Simulation summary

## CuIr [Pm$\bar{3}$m, cubic]
HSE06 results
magnetic moment: 0.57 Bohr magnetons per atom

## Cu$_3$SrGe$_4$O$_{12}$ [Im$\bar{3}$, cubic], +2% biaxial strain in the (001) plane
HSEsol results
magnetic moment: 0.15 Bohr magnetons per atom

## Al$_5$CoIr$_4$ [P4/mmm, tetragonal], -1.2% biaxial strain in the (001) plane
PBEsol results
magnetic moment: 0.00 Bohr magnetons per atom

## BaScRhO6 [P-31c], -2% biaxial strain in the (0001) plane
r2SCAN results
magnetic moment: 0.22 Bohr magnetons per atom

## SbNiF$_6$ [R$\bar{3}$, rhombohedral], at 3 GPa
r2SCAN results
magnetic moment: 0.14 Bohr magnetons per atom

## AlCu$_2$Eu [R$\bar{3}$m, rhombohedral]
optB88-vdW+U+SOC results
magnetic moment: 1.80 Bohr magnetons per atom

## C$_{14}$H$_{24}$CoN$_2$O$_{15}$As$_4$ [C2/c, monoclinic], on the lattice of C14H24CoN2O15P4
TASK results
magnetic moment: 0.05 Bohr magnetons per atom

## PtFe$_7$ [I4/mmm, tetragonal]
WC results
magnetic moment: 2.39 Bohr magnetons per atom